First-principles data

cassiterite (SnO2), In_Sn, charge -1, atom: Sn with 6 O at 2.03 to 2.08 Å, 3.2 Å from the defect by r2SCAN => QTAIM atomic charge of Sn in the ground state 2.58 e, shift in the QTAIM atomic charge of Sn from its value in the defect-free crystal 0.00 e
added Sn atom in organosilicate glass (SiCOH), methyl-to-silicon ratio 2:3, for q = 0, averaged over cells with only the lowest-energy site of each counted by r2SCAN (remark: the glass is a bond-switching model) => Bader partial charge of tin 1.07 e, spin moment of the whole cell (N↑ − N↓) 0 Bohr magnetons
α-SnO in #129, V_O, charge 0, atom: Sn with 3 O at 2.23 to 2.26 Å, 2.2 Å from the defect by r2SCAN (remark: the vacancy's electrons may be shared out unevenly) => QTAIM atomic charge of Sn in the ground state 0.97 e, shift in the QTAIM atomic charge of Sn from its value in the defect-free crystal -0.35 e
alpha-quartz SiO2 in #154, As_Si–Sn_Si complex, charge +1, atom: Sn with 4 O at 1.89 to 2.00 Å, part of the defect by r2SCAN => QTAIM atomic charge of Sn in the ground state 2.53 e
Fe in #229, brittle cleavage along a (110) sheet of Sn solutes occupying Fe lattice sites, Sn in the uncleaved crystal, Sn areal density 4.55 nm⁻², i.e. 1 per 4 primitive 2D cells, uncharged cell, interlayer spacing 1.97 Å at the cut by PBEsol => partial charge on tin from Bader analysis 0.20 e, d_min(Sn-Fe) 2.415 Å, μ(Sn) 0.11 Bohr magnetons, expansion perpendicular to the sheet 0.23 Å
isolated Sn atom on defective free-standing ML 1H-MoS2 (one V_S, upper S sublayer), adsorbed from above by r2SCAN+rVV10 => Bader partial charge of tin 0.52 e, m_Hirshfeld(Sn) 0.24 Bohr magnetons, spin moment of the whole cell (N↑ − N↓) 2 Bohr magnetons, d_min(Sn–Mo) 2.99 Å
interstitial Sn in amorphous Ru50Ta50, relaxation started from the biggest holes in the network, averaged over sites by r2SCAN (remark: a learned potential made the glass) => net Bader charge on Sn at the saddle point of the lowest-barrier jump -0.03 e, Bader volume of Sn at the saddle point of the lowest-barrier hop 18.8 Å³, m_Sn at the transition state (TS) of the lowest-barrier hop 0.0 Bohr magnetons, distance from Sn to its nearest atom at the easiest hop's saddle 2.57 Å
H-covered Si(100)-p(2×1) with all dimers doubly occupied (one H per dimer Si), Sn atom (in Cl3Sn; bonded to 3 Cl, and to Si of the surface) of reacted SnCl4 (split into Cl3Sn (on Si) and Cl (on Si)), adsorbate coverage of 0.85 per nm² by r2SCAN on r2SCAN+rVV10 geometries (remark: other products may be lower) => Q_Bader of Sn (ground state) 1.46 e, final-state Bader charge of Sn, including the core-hole charge 1.49 e, Bader electron gain ΔN of the adsorbate in response to core ionization (overestimates the transferred charge) 0.53
GaAs in #216, Sn substituting for As at an intrinsic stacking fault (ISF) on (111), in the q = -1 charge state by r2SCAN (VASP) => Bader charge of Sn at the site nearest the fault plane -0.1 e, minimum Sn–Ga separation for the site nearest the fault plane 2.535 Å, off-site shift Δr(Sn) at the site closest to the fault 0.01 Å, Q_Bader(Sn), far from the fault -0.1 e, minimum Sn–Ga distance far from the fault plane 2.530 Å, Sn off-site displacement (far from the fault plane) 0.00 Å
wurtzite GaN in P63mc, Sn on Ga's site next to a vacancy of Ga, charge -2, atom: Sn with 4 N at 1.96 to 2.13 Å, part of the defect by r2SCAN => QTAIM atomic charge of Sn in the ground state 2.00 e
surface-hydroxylated m-HfO2(-111) (2.3 OH_t and 2.3 OH_br per nm²), Sn atom (in C8H25N4Sn; bonded to 4 N, and to 2 O of the surface) of reacted Sn(NMe2)4 (turned into C8H25N4Sn (with H from the slab, on Hf and O)), adsorbate coverage of 0.76 per nm² by r2SCAN on r2SCAN+rVV10 geometries (remark: other products may be lower) => Q_Bader of Sn (ground state) 2.23 e, final-state Bader charge of Sn, including the core-hole charge 2.40 e, Bader electron gain ΔN of the adsorbate in response to core ionization (overestimates the transferred charge) 0.26
Sn adatom on free-standing graphene with a divacancy having 4 edge C atoms substituted by N, at its adsorption site by r2SCAN+rVV10 => Bader partial charge of tin 1.30 e, m_Hirshfeld(Sn) 0.00 Bohr magnetons, spin moment of the whole cell (N↑ − N↓) 0 Bohr magnetons, d_min(Sn–N) 2.25 Å